2H-AlN, nitrogen self-interstitial, charge +2, spin 1/2, about C1 symmetry, nucleus: Al with 4 N at 1.86 to 1.90 Å, 4.46 Å from the atom with the most spin by PBEsol on HSE06 geometries (remark: the isotropic part lacks core polarization) => isotropic ²⁷Al hyperfine coupling a 7.42 MHz, axial ²⁷Al hyperfine coupling b (A∥ = a + 2b) 1.09 MHz
θ-Al2O3, hydrogen interstitial, charge 0, spin 1/2, about Cs symmetry, nucleus: Al with 4 O at 1.76 to 1.82 Å and 1 H at 1.98 Å, 1.98 Å from the atom with the most spin, mean of 2 alike by HSE06 (remark: this charge is never the stable one; the isotropic part lacks core polarization) => isotropic ²⁷Al hyperfine coupling a 1.31 MHz, axial ²⁷Al hyperfine coupling b (A∥ = a + 2b) 6.78 MHz